We ran PET-OMat-S (machine-learned potential) on lanthanum lutetium oxide (La$_{5}$LuO$_{9}$) (space group P3m1, No. 156) and found that its volume per atom is 16.0 Å³/atom.
We ran MACE-MPA-0 (machine-learned potential) on barium hafnium tin oxide (Ba$_{3}$HfSn$_{2}$O$_{9}$) (space group Cmmm, No. 65) and found that its lowest Γ-point phonon frequency excluding acoustic modes (imaginary reported as negative) is 77.27 cm-1.
We ran DFT (PBE) on C11b NbSi$_{2}$ and found that its D(E) averaged from about 0.2 eV below to about 0.2 eV above E$_{F}$ is 0.318 states/eV per atom and its average Fermi velocity is 6.632 10⁵ m/s.
When CrLaTeO$_{6}$ (space group P312, No. 149) is calculated with DFT (PBEsol), the maximum local spin moment is 2.689 μB and the ΔE relative to the P-31c configuration is -0.267 meV/atom.
When scandium iron carbide (Sc$_{2}$Fe$_{17}$C$_{3}$) (space group R-3m, No. 166) is calculated with DFT (PBEsol), the volume per atom is 11.1 Å³/atom.
When tetragonal InAgSe$_{2}$ is calculated with r2SCAN+D3(BJ), the bulk modulus B is 54 GPa. As measured, InAgSe2 (I-42d) has a bulk modulus of 42 GPa (chalcopyrite).
We ran DFT (PBEsol) on molybdenum vanadium selenide (MoV$_{3}$Se$_{8}$) (space group C2/m, No. 12) (-2.4% biaxial strain in the (001) plane) and found that its magnetic moment is 0.24 μB/atom.
When Ga$_{5}$P$_{3}$As$_{2}$ (space group R3m, No. 160) is calculated with DFT (PBE), the transverse wave speed c$_{T}$ in a polycrystalline solid is 3.227 km/s and the Debye temperature from elastic wave velocities is 380.0 K.